Simulation summary

When Yb-doped tetragonal (P42/nmc) Hf0.5Zr0.5O2 with Yb on 6.25% of cation sites and compensating vacancies on 1.56% of O sites (stress-free, one quasi-random Hf15Zr15Yb2O63 cell) is calculated with DFT (PBEsol) (remark: the same calculation in r2SCAN+rVV10 missed its lab check), the energy relative to the polar Pca21 phase is 20.5 meV per formula unit.

We ran DFT (PBEsol) on antipolar orthorhombic (Pbca) Hf0.5Zr0.5O2 with Fe on 12.5% of the cation sites and compensating vacancies on 3.12% of the O sites (stress-free, one quasi-random Hf14Zr14Fe4O62 cell) (remark: not checked against measurements) and found that its energy relative to the polar Pca21 phase is 1.9 meV per formula unit.

We ran DFT-LDA on La/Nb-codoped HfO2 in the antipolar Pbca phase, 3.12 cation% La and 3.12 cation% Nb (stress-free, one quasi-random Hf30LaNbO64 cell) (remark: not checked against measurements) and found that its energy relative to the polar Pca21 phase is -19.1 meV per formula unit.

We ran r2SCAN+rVV10 on Co-doped antipolar orthorhombic Pbca ZrO2 with 3.12% Co on the cation sites and 1.56% charge-compensating O vacancies on the O sites (stress-free, one quasi-random Zr31CoO63 cell) (remark: not checked against measurements) and found that its energy relative to the polar Pca21 phase is -10.7 meV per formula unit.

When antipolar Hf0.5Zr0.5O2 (orthorhombic, Pbca, No. 61) with cation-site occupancies of 3.12% Y and 3.12% Sc and a compensating O-site vacancy fraction of 1.56% (stress-free, one quasi-random Hf15Zr15YScO63 cell) is calculated with DFT (r2SCAN) (remark: not checked against measurements), the energy relative to the polar Pca21 phase is -9.8 meV per formula unit.

We ran HSE06 on r2SCAN+rVV10 geometries on the nonpolar orthorhombic Pbcn polymorph of ZrO2 in which Sc occupies 12.5% of the metal positions and F occupies 6.25% of the anion positions (stress-free, one quasi-random Zr28Sc4O60F4 cell) (remark: not checked against measurements) and found that its energy relative to the polar Pca21 phase is 46.4 meV per formula unit.

When antipolar orthorhombic (Pbca) HfO2 with Sr on 3.12% of the cation sites and compensating vacancies on 1.56% of the O sites (stress-free, one quasi-random Hf31SrO63 cell) is calculated with DFT-LDA (remark: not checked against measurements), the energy relative to the polar Pca21 phase is -17.1 meV per formula unit.

When In/Ta-codoped Hf0.5Zr0.5O2 in the antipolar Pbca phase, 3.12 cation% In and 3.12 cation% Ta (stress-free, one quasi-random Hf15Zr15InTaO64 cell) is calculated with HSE06 on r2SCAN+rVV10 geometries (remark: not checked against measurements), the energy relative to the polar Pca21 phase is -10.4 meV per formula unit.

We ran HSE06 on r2SCAN+rVV10 geometries on Ca-doped antipolar orthorhombic Pbca HfO2 with 6.25% Ca on the cation sites and 3.12% charge-compensating O vacancies on the O sites (stress-free, one quasi-random Hf30Ca2O62 cell) (remark: not checked against measurements) and found that its energy relative to the polar Pca21 phase is -14.5 meV per formula unit.

When monoclinic (P21/c) Hf0.5Zr0.5O2 with Zn on 9.38% of the cation sites and compensating vacancies on 4.69% of the O sites (stress-free, one quasi-random Zr15Hf14Zn3O61 cell) is calculated with DFT (r2SCAN) (remark: not checked against measurements), the energy relative to the polar Pca21 phase is -48.3 meV per formula unit.

When tetragonal (P42/nmc) ZrO2 with uncompensated O vacancies on 1.56% of the O sites (stress-free, Zr32O63 cell) is calculated with DFT (r2SCAN) (remark: the same calculation in r2SCAN+rVV10 missed its lab check), the energy relative to the polar Pca21 phase is 27.7 meV per formula unit.

When antipolar orthorhombic (Pbca) HfO2 with Y on 6.25% of the cation sites, Sc on 6.25% of the cation sites and compensating vacancies on 3.12% of the O sites (stress-free, one quasi-random Hf28Y2Sc2O62 cell) is calculated with DFT-LDA (remark: not checked against measurements), the energy relative to the polar Pca21 phase is -3.9 meV per formula unit.

When P42/nmc tetragonal Hf0.5Zr0.5O2:(V,N), V on 12.5% of cation sites, N on 6.25% of anion sites (stress-free, one quasi-random Hf14Zr14V4O60N4 cell) is calculated with DFT (PBEsol) (remark: the same calculation in r2SCAN+rVV10 missed its lab check; the tetragonal cell is distorted, and is tetragonal only on average), the energy relative to the polar Pca21 phase is 1.7 meV per formula unit.

We ran HSE06 on r2SCAN+rVV10 geometries on HfO2:Zr (antipolar Pbca, 75% of cation sites, adjacent cation planes ⊥ polar-phase b filled sequentially) (stress-free, Zr24Hf8O64 cell) (remark: not checked against measurements) and found that its energy relative to the polar Pca21 phase is -9.0 meV per formula unit.

We ran DFT (PBEsol) on non-polar orthorhombic (Pbcn) HfO2 with Zr on 25% of the cation sites, with the dopants filling adjacent cation planes in turn, normal to the polar phase's a axis (stress-free, Hf24Zr8O64 cell) (remark: not checked against measurements) and found that its energy relative to the polar Pca21 phase is 74.6 meV per formula unit.

We ran DFT (r2SCAN) on Al-doped antipolar orthorhombic Pbca HfO2 with 18.8% Al on the cation sites and 4.69% charge-compensating O vacancies on the O sites (stress-free, one quasi-random Hf26Al6O61 cell) (remark: not checked against measurements; the polar phase is strongly distorted) and found that its energy relative to the polar Pca21 phase is -8.4 meV per formula unit.